Simulation summary

Task: estimate the r²SCAN+rVV10 result for the reaction C-C + HBr → C-Br + H-C of one molecule with one C-C bond in C96H54 model of a-C:H at 36 at% H (at one 1.55 Å bond picked for a low product, with the attacked C bonded to 1 H and 2 C, and the leaving C to 1 H and 3 C at angles of 103°, 114° and 117° to the bond, in the product) (remark: the glass is a bond-switching model; the molecule splits at another bond first).
Answer: r(C_attacked···C_leaving) 3.97 Å, interatomic distance from the attacked C center to the Br of the reacting molecule 1.86 Å, interatomic distance between the reacting molecule's Br and the migrating H 2.95 Å and r(leaving C···transferred H) 1.10 Å